Simulation summary

r2SCAN+U run on Sr4NiCoFe2O12 (Cm) finished: V/N = 11.3 Å³ per atom
DFT-r2SCAN run on tetragonal Ni2 Pt1 Rh1 (I4/mmm) finished: V/N = 12.8 Å³ per atom
r2SCAN+U run on KZnCrF6 (P-31c) finished: V/N = 15.2 Å³ per atom
DFT-r2SCAN run on Li3InAs2 (Ibam) finished: V/N = 20.0 Å³ per atom